Calculated properties

With r2SCAN, we obtain for Al2O7Rb2Sb2 (P-3m1, #164) (evaluated at temperature T = 600 K) a lattice thermal conductivity κ_L of 1.6 W/m-K, a κ_L (isotopically pure) of 1.6 W/m-K, a lattice thermal conductivity at a grain size of 100 nm of 1.4 W/m-K, a lattice thermal diffusivity of 0.74 mm²/s, a constant-volume volumetric heat capacity ρc_v of 2.10 MJ/(m³ K) and a heat-capacity-weighted mean anharmonic linewidth relative to frequency (%) of 6.3.
With r2SCAN+rVV10, we obtain for BiSbTe3 (P2_1/m, #11) (evaluated at temperature T = 300 K) a 50% quantile of the κ_L-weighted phonon frequency distribution for a 100 nm grain size of 25 cm⁻¹ and a 90% quantile of the κ_L-weighted phonon frequency distribution for a 100 nm grain size of 102 cm⁻¹.